First-principles data

Crystal	Space group	System	Method	Remark	Result
zircon-type LuVO₄	-	Oᵢ	r²SCAN with HSE06 band edges	-	number of unpaired electrons per defect of charge +2 0.00; number of unpaired electrons per defect of charge +1 1; number of unpaired electrons per defect of charge 0 0.00; number of unpaired electrons per defect of charge -2 0.00
Na₂Ga₂GeO₆	#12	Ga(Ge)	r²SCAN with HSE06 band edges	further charges may be stable	number of unpaired electrons per defect of charge 0 1; number of unpaired electrons per defect of charge -1 0.00
β-InSe	P63/mmc	P on Se's site	r²SCAN+rVV10 with HSE06 band edges	-	number of unpaired electrons per defect of charge 0 1; number of unpaired electrons per defect of charge -1 0.00
high-BaSi₂O₅	-	P(Si), Wyckoff position 8f (0.07, 0.11, 0.77)	r²SCAN with HSE06 band edges	-	number of unpaired electrons per defect of charge +1 0.00; number of unpaired electrons per defect of charge 0 1; number of unpaired electrons per defect of charge -1 0.00